* amorphous HfO2 between TaN(001) electrodes with 4.8 more O per nm², model's 29 Ta atoms bonded to six N in the electrode in a stack: PBEsol on r²SCAN geometries (remark: atoms' shifts narrowly missed their lab check; one small model of the interface; the stack has a lower, rebuilt form) mean initial-state Ta 4f binding-energy shift (relative to the mean line inside the electrode) -0.04 eV, lowest initial-state Ta 4f binding-energy shift (relative to the mean line inside the electrode) -0.35 eV, highest initial-state Ta 4f binding-energy shift (relative to the mean line inside the electrode) 0.29 eV